| Crystal | Symmetry | Functional | Remark | Result |
|---|---|---|---|---|
| GeIrY<sub>2</sub> | P2<sub>1</sub>/m, no. 11 | the Boltzmann equation for a metal (on r2SCAN's electron-phonon coupling, with PBEsol's spin-orbit correction) | - | electron mean free path λ at 300 K (r2SCAN, with any SOC correction) 3.0 nm; phonon contribution to the electrical resistivity at 300 K at the r2SCAN level, with any spin-orbit coupling (SOC) correction included 92.25 μΩ cm; r2SCAN square-wire resistivity ρ (w = 8 nm, T = 300 K, any SOC correction included) 74.5 μΩ cm; electron transport relaxation time τ<sub>tr</sub> at 300 K (Drude model, r2SCAN, incl. any SOC correction) 8.3 fs; ρ<sub>max</sub>/ρ<sub>min</sub> over directions (r2SCAN, SOC-corrected where applicable) 3.17; electrical resistivity due to phonon scattering at 300 K in the direction of highest conductivity (r²SCAN plus any spin-orbit coupling correction) 58.53 μΩ cm |
| LuN<sub>2</sub>Zr | R-3m, no. 166 | the Boltzmann equation for a metal (on r2SCAN's electron-phonon coupling, with PBEsol's spin-orbit correction) | - | electron mean free path λ at 300 K (r2SCAN, with any SOC correction) 8.1 nm; phonon contribution to the electrical resistivity at 300 K at the r2SCAN level, with any spin-orbit coupling (SOC) correction included 14.24 μΩ cm; r2SCAN square-wire resistivity ρ (w = 8 nm, T = 300 K, any SOC correction included) 28.8 μΩ cm; electron transport relaxation time τ<sub>tr</sub> at 300 K (Drude model, r2SCAN, incl. any SOC correction) 8.5 fs; ρ<sub>max</sub>/ρ<sub>min</sub> over directions (r2SCAN, SOC-corrected where applicable) 1.01; electrical resistivity due to phonon scattering at 300 K in the direction of highest conductivity (r²SCAN plus any spin-orbit coupling correction) 14.12 μΩ cm |
| As<sub>3</sub>Se<sub>2</sub> | R-3m, no. 166 | phonons alone in r2SCAN, at 300 K | relaxed again to a c axis 12% longer than its try's | electron mean free path λ at 300 K (r2SCAN, with any SOC correction) 4.3 nm; phonon contribution to the electrical resistivity at 300 K at the r2SCAN level, with any spin-orbit coupling (SOC) correction included 68.46 μΩ cm |
| CY | C2/m, no. 12 | phonons alone in r2SCAN, at 300 K | - | electron mean free path λ at 300 K (r2SCAN, with any SOC correction) 3.6 nm; phonon contribution to the electrical resistivity at 300 K at the r2SCAN level, with any spin-orbit coupling (SOC) correction included 60.42 μΩ cm |
| CrSi2-type Ge<sub>2</sub>Nb | - | phonons alone in r2SCAN, at 300 K | - | electron mean free path λ at 300 K (r2SCAN, with any SOC correction) 4.0 nm; phonon contribution to the electrical resistivity at 300 K at the r2SCAN level, with any spin-orbit coupling (SOC) correction included 57.15 μΩ cm |
| BiLa<sub>3</sub>O | Pm-3m, no. 221 | the Boltzmann equation for a metal (on r2SCAN's electron-phonon coupling, with PBEsol's spin-orbit correction) | - | electron mean free path λ at 300 K (r2SCAN, with any SOC correction) 1.7 nm; phonon contribution to the electrical resistivity at 300 K at the r2SCAN level, with any spin-orbit coupling (SOC) correction included 64.82 μΩ cm; r2SCAN square-wire resistivity ρ (w = 8 nm, T = 300 K, any SOC correction included) 73.5 μΩ cm; electron transport relaxation time τ<sub>tr</sub> at 300 K (Drude model, r2SCAN, incl. any SOC correction) 3.0 fs; ρ<sub>max</sub>/ρ<sub>min</sub> over directions (r2SCAN, SOC-corrected where applicable) 1.00; electrical resistivity due to phonon scattering at 300 K in the direction of highest conductivity (r²SCAN plus any spin-orbit coupling correction) 64.82 μΩ cm |
| AgMg<sub>3</sub> | P6<sub>3</sub>/mmc, no. 194 | phonons alone in r2SCAN, at 300 K | - | electron mean free path λ at 300 K (r2SCAN, with any SOC correction) 26.0 nm; phonon contribution to the electrical resistivity at 300 K at the r2SCAN level, with any spin-orbit coupling (SOC) correction included 4.52 μΩ cm |
| C<sub>3</sub>MgZr<sub>4</sub> | R-3m, no. 166 | phonons alone in r2SCAN, at 300 K | - | electron mean free path λ at 300 K (r2SCAN, with any SOC correction) 11.3 nm; phonon-limited electrical resistivity at 300 K 29.33 μΩ cm |
| B2 AlPd | - | phonons alone in r2SCAN, at 300 K | - | electron mean free path λ at 300 K (r2SCAN, with any SOC correction) 14.2 nm; phonon contribution to the electrical resistivity at 300 K at the r2SCAN level, with any spin-orbit coupling (SOC) correction included 7.45 μΩ cm |
| C<sub>2</sub>Hf<sub>2</sub>Zr | R-3m, no. 166 | the Boltzmann equation for a metal (on r2SCAN's electron-phonon coupling, with PBEsol's spin-orbit correction) | - | electron mean free path λ at 300 K (r2SCAN, with any SOC correction) 7.3 nm; phonon-limited electrical resistivity at 300 K 27.62 μΩ cm; r2SCAN square-wire resistivity ρ (w = 8 nm, T = 300 K, any SOC correction included) 41.7 μΩ cm; electron transport relaxation time τ<sub>tr</sub> at 300 K (Drude model, r2SCAN, incl. any SOC correction) 14.1 fs; ρ<sub>max</sub>/ρ<sub>min</sub> over directions (r2SCAN, SOC-corrected where applicable) 1.47; electrical resistivity due to phonon scattering at 300 K in the direction of highest conductivity (r²SCAN plus any spin-orbit coupling correction) 24.69 μΩ cm |
| hexagonal NTa<sub>2</sub> | P-31m, no. 162 | the Boltzmann equation for a metal (on r2SCAN's electron-phonon coupling, with PBEsol's spin-orbit correction) | - | electron mean free path λ at 300 K (r2SCAN, with any SOC correction) 5.4 nm; phonon contribution to the electrical resistivity at 300 K at the r2SCAN level, with any spin-orbit coupling (SOC) correction included 32.83 μΩ cm; r2SCAN square-wire resistivity ρ (w = 8 nm, T = 300 K, any SOC correction included) 29.3 μΩ cm; Drude scattering time τ at 300 K 9.9 fs; ρ<sub>max</sub>/ρ<sub>min</sub> over directions (r2SCAN, SOC-corrected where applicable) 2.26; electrical resistivity due to phonon scattering at 300 K in the direction of highest conductivity (r²SCAN plus any spin-orbit coupling correction) 20.62 μΩ cm |
| ordered ScSe<sub>0.75</sub>S<sub>0.25</sub> | Cmmm, no. 65 | phonons alone in r2SCAN, at 300 K | - | electron mean free path λ at 300 K (r2SCAN, with any SOC correction) 3.2 nm; phonon-limited electrical resistivity at 300 K 57.89 μΩ cm |
| SSbSc<sub>2</sub> | Pnma, no. 62 | the Boltzmann equation for a metal (on r2SCAN's electron-phonon coupling, with PBEsol's spin-orbit correction) | - | electron mean free path λ at 300 K (r2SCAN, with any SOC correction) 8.4 nm; phonon contribution to the electrical resistivity at 300 K at the r2SCAN level, with any spin-orbit coupling (SOC) correction included 43.84 μΩ cm; r2SCAN square-wire resistivity ρ (w = 8 nm, T = 300 K, any SOC correction included) 65.4 μΩ cm; electron transport relaxation time τ<sub>tr</sub> at 300 K (Drude model, r2SCAN, incl. any SOC correction) 22.3 fs; electrical resistivity anisotropy ratio (max/min) 2.80; intrinsic (phonon-limited) resistivity along the easy transport direction at 300 K 33.55 μΩ cm |
| La2Ni2Si | Immm | phonons alone in r2SCAN, at 300 K | - | electron mean free path λ at 300 K (r2SCAN, with any SOC correction) 1.9 nm; phonon-limited electrical resistivity at 300 K 112.16 μΩ cm |
| In<sub>3</sub>Nb<sub>13</sub> | Amm2, no. 38 | phonons alone in r2SCAN, at 300 K | - | electron mean free path λ at 300 K (r2SCAN, with any SOC correction) 1.9 nm; phonon-limited electrical resistivity at 300 K 86.05 μΩ cm |
| Zr5Sb3O | P63/mcm | the Boltzmann equation for a metal (on r2SCAN's electron-phonon coupling, with PBEsol's spin-orbit correction) | - | electron mean free path λ at 300 K (r2SCAN, with any SOC correction) 3.0 nm; phonon-limited electrical resistivity at 300 K 116.39 μΩ cm; r2SCAN square-wire resistivity ρ (w = 8 nm, T = 300 K, any SOC correction included) 71.3 μΩ cm; electron transport relaxation time τ<sub>tr</sub> at 300 K (Drude model, r2SCAN, incl. any SOC correction) 8.3 fs; ρ<sub>max</sub>/ρ<sub>min</sub> over directions (r2SCAN, SOC-corrected where applicable) 3.39; electrical resistivity due to phonon scattering at 300 K in the direction of highest conductivity (r²SCAN plus any spin-orbit coupling correction) 61.69 μΩ cm |